Simulation summary

Sc3GaS6 (R3) / TASK / computed Eg,dir^TASK − Eg,fund^TASK: 0.46 eV
orthorhombic Zn2WO4 (Imm2), wavelength: 248 / HSE06 hybrid DFT / n(248 nm, HSE06): 2.69 / optical birefringence at a wavelength of 248 nm based on the HSE06 electronic structure: 0.499
RbSm3F10 (Fm-3m) / r2SCAN meta-GGA / volumetric mass density: 5.77 g/cm³ / energy relative to competing phases: -1 meV/atom
Heusler Co2FeSn / r2SCAN meta-GGA / difference in reflectivity between polarization directions at a wavelength of 633 nm: 0 points / ⟨ε2^inter⟩ (λ = 800–2500 nm): 6.6 / spectrally averaged (700–1350 nm) volume-normalised absorption of a small nanosphere in water: 6.52 μm² per μm³ / spectrally averaged (400–700 nm) volume-normalised absorption of a small nanosphere in water: 17.6 μm² per μm³